Computed values

LaPtIn<sub>4</sub> (space group Cmcm); r2SCAN meta-GGA; mean Bader atomic volume of lanthanum: 24.1 Å³; mean Bader atomic volume of platinum: 25.3 Å³; mean Bader atomic volume of indium: 23.8 Å³
CaZn2BiSb (space group P3m1); r2SCAN+rVV10; mean Bader atomic volume of calcium: 15.2 Å³; mean Bader atomic volume of zinc: 18.0 Å³; mean Bader atomic volume of bismuth: 40.0 Å³; mean Bader atomic volume of antimony: 38.7 Å³
(S8)3(PBr3) (space group R3m); r2SCAN+rVV10; mean Bader atomic volume of phosphorus: 19.5 Å³; mean Bader atomic volume of sulfur: 25.2 Å³; mean Bader atomic volume of bromine: 37.3 Å³
Hf<sub>2</sub>ZrAuN (space group P4/mmm); r2SCAN meta-GGA; mean Bader atomic volume of hafnium: 14.8 Å³; mean Bader atomic volume of zirconium: 14.3 Å³; mean Bader atomic volume of gold: 30.1 Å³; mean Bader atomic volume of nitrogen: 11.6 Å³
Ta<sub>2</sub>Pd<sub>3</sub>Se<sub>8</sub> (space group Pbam); r2SCAN meta-GGA; mean Bader atomic volume of palladium: 17.9 Å³; mean Bader atomic volume of tantalum: 13.0 Å³; mean Bader atomic volume of selenium: 28.2 Å³
Ta2NbGe6 (space group C222); r2SCAN meta-GGA; mean Bader atomic volume of tantalum: 14.9 Å³; mean Bader atomic volume of niobium: 14.4 Å³; mean Bader atomic volume of germanium: 16.7 Å³
CuHfSnS<sub>4</sub> (space group Imma); r2SCAN meta-GGA; mean Bader atomic volume of copper: 14.8 Å³; mean Bader atomic volume of hafnium: 12.5 Å³; mean Bader atomic volume of tin: 16.8 Å³; mean Bader atomic volume of sulfur: 25.7 Å³
In<sub>2</sub>GeS<sub>4</sub> (space group C2/m); r2SCAN meta-GGA; mean Bader atomic volume of indium: 15.5 Å³; mean Bader atomic volume of germanium: 16.9 Å³; mean Bader atomic volume of sulfur: 27.1 Å³
olivine-type LiMnAsO<sub>4</sub>; r2SCAN+U; mean Bader atomic volume of lithium: 3.2 Å³; mean Bader atomic volume of manganese: 10.4 Å³; mean Bader atomic volume of arsenic: 7.7 Å³; mean Bader atomic volume of oxygen: 15.0 Å³
C<sub>10</sub>H<sub>11</sub>Cl<sub>5</sub>N<sub>2</sub>Re (space group P2<sub>1</sub>/m); r2SCAN+rVV10; mean Bader atomic volume of nitrogen: 11.9 Å³; mean Bader atomic volume of hydrogen: 5.7 Å³; mean Bader atomic volume of rhenium: 13.1 Å³; mean Bader atomic volume of carbon: 10.9 Å³; mean Bader atomic volume of chlorine: 30.3 Å³
ZnCrPa2O8 (space group C2/m); r2SCAN meta-GGA; mean Bader atomic volume of zinc: 10.5 Å³; mean Bader atomic volume of chromium: 7.0 Å³; mean Bader atomic volume of protactinium: 15.5 Å³; mean Bader atomic volume of oxygen: 12.6 Å³
Nb<sub>13</sub>In<sub>3</sub> (space group Amm2); r2SCAN meta-GGA; mean Bader atomic volume of niobium: 18.1 Å³; mean Bader atomic volume of indium: 21.4 Å³
Ca<sub>5</sub>MnN<sub>5</sub> (space group Pbcm); r2SCAN meta-GGA; mean Bader atomic volume of calcium: 13.1 Å³; mean Bader atomic volume of manganese: 8.7 Å³; mean Bader atomic volume of nitrogen: 18.3 Å³
MgTiW(PO<sub>4</sub>)<sub>3</sub> (space group Cc); r2SCAN+U; mean Bader atomic volume of magnesium: 5.4 Å³; mean Bader atomic volume of titanium: 8.1 Å³; mean Bader atomic volume of tungsten: 11.3 Å³; mean Bader atomic volume of phosphorus: 2.8 Å³; mean Bader atomic volume of oxygen: 15.8 Å³
C3H6N8 (space group P-1); r2SCAN+rVV10; mean Bader atomic volume of carbon: 4.8 Å³; mean Bader atomic volume of hydrogen: 2.9 Å³; mean Bader atomic volume of nitrogen: 13.5 Å³
La<sub>4</sub>As<sub>3</sub>S (space group Cmmm); r2SCAN+rVV10; mean Bader atomic volume of lanthanum: 22.9 Å³; mean Bader atomic volume of arsenic: 34.9 Å³; mean Bader atomic volume of sulfur: 30.7 Å³
Ti<sub>6</sub>Pd<sub>5</sub>Zn (space group Cmmm); r2SCAN meta-GGA; mean Bader atomic volume of titanium: 11.1 Å³; mean Bader atomic volume of palladium: 20.4 Å³; mean Bader atomic volume of zinc: 16.6 Å³
CsBa2Ni2H11 (space group I4/mmm); r2SCAN meta-GGA; mean Bader atomic volume of cesium: 38.1 Å³; mean Bader atomic volume of barium: 26.6 Å³; mean Bader atomic volume of nickel: 12.2 Å³; mean Bader atomic volume of hydrogen: 9.5 Å³
Ba<sub>2</sub>GeN<sub>2</sub> (space group Cmce); r2SCAN meta-GGA; mean Bader atomic volume of barium: 26.3 Å³; mean Bader atomic volume of germanium: 22.6 Å³; mean Bader atomic volume of nitrogen: 18.4 Å³
LaMg<sub>6</sub>In<sub>4</sub> (space group P-6m2); r2SCAN meta-GGA; mean Bader atomic volume of lanthanum: 29.1 Å³; mean Bader atomic volume of magnesium: 8.5 Å³; mean Bader atomic volume of indium: 47.8 Å³
Co<sub>5</sub>RhPt<sub>6</sub> (space group Immm); r2SCAN meta-GGA; mean Bader atomic volume of cobalt: 10.0 Å³; mean Bader atomic volume of rhodium: 14.0 Å³; mean Bader atomic volume of platinum: 16.7 Å³
TlCaSbI<sub>6</sub> (space group P312); r2SCAN+rVV10; mean Bader atomic volume of thallium: 33.3 Å³; mean Bader atomic volume of calcium: 14.6 Å³; mean Bader atomic volume of antimony: 23.1 Å³; mean Bader atomic volume of iodine: 52.2 Å³
Ca<sub>2</sub>Pt<sub>2</sub>Ga (space group C2/c); r2SCAN meta-GGA; mean Bader atomic volume of calcium: 13.9 Å³; mean Bader atomic volume of platinum: 28.6 Å³; mean Bader atomic volume of gallium: 20.5 Å³
Pt<sub>2</sub>InAl (space group Pmmm); r2SCAN meta-GGA; mean Bader atomic volume of platinum: 22.0 Å³; mean Bader atomic volume of indium: 15.7 Å³; mean Bader atomic volume of aluminum: 4.7 Å³
K<sub>2</sub>Se<sub>5</sub>S<sub>4</sub> (space group P1); r2SCAN+rVV10; mean Bader atomic volume of potassium: 22.1 Å³; mean Bader atomic volume of selenium: 32.5 Å³; mean Bader atomic volume of sulfur: 27.6 Å³
KTlPdBr<sub>4</sub> (space group Pmmm); r2SCAN+rVV10; mean Bader atomic volume of potassium: 21.1 Å³; mean Bader atomic volume of thallium: 30.6 Å³; mean Bader atomic volume of palladium: 22.8 Å³; mean Bader atomic volume of bromine: 35.6 Å³
Ag<sub>2</sub>Au<sub>3</sub>F<sub>6</sub> (space group R-3c); r2SCAN meta-GGA; mean Bader atomic volume of silver: 17.2 Å³; mean Bader atomic volume of gold: 19.1 Å³; mean Bader atomic volume of fluorine: 13.0 Å³
C<sub>16</sub>H<sub>14</sub>N<sub>4</sub>O<sub>2</sub> (space group P-1); r2SCAN+rVV10; mean Bader atomic volume of carbon: 10.2 Å³; mean Bader atomic volume of hydrogen: 5.6 Å³; mean Bader atomic volume of oxygen: 16.8 Å³; mean Bader atomic volume of nitrogen: 13.9 Å³
LaAl(PO<sub>4</sub>)<sub>2</sub> (space group P-3); r2SCAN meta-GGA; mean Bader atomic volume of lanthanum: 18.0 Å³; mean Bader atomic volume of aluminum: 3.1 Å³; mean Bader atomic volume of phosphorus: 2.7 Å³; mean Bader atomic volume of oxygen: 14.1 Å³
GdIr<sub>2</sub>B<sub>2</sub> (space group Fddd); r2SCAN meta-GGA; mean Bader atomic volume of gadolinium: 16.9 Å³; mean Bader atomic volume of iridium: 19.8 Å³; mean Bader atomic volume of boron: 8.5 Å³
PtAu<sub>2</sub>Ga<sub>6</sub> (space group Immm); r2SCAN meta-GGA; mean Bader atomic volume of platinum: 23.9 Å³; mean Bader atomic volume of gold: 24.5 Å³; mean Bader atomic volume of gallium: 15.4 Å³
Hf<sub>2</sub>PdP<sub>2</sub> (space group P6<sub>3</sub>/mmc); r2SCAN meta-GGA; mean Bader atomic volume of hafnium: 13.8 Å³; mean Bader atomic volume of palladium: 16.7 Å³; mean Bader atomic volume of phosphorus: 20.2 Å³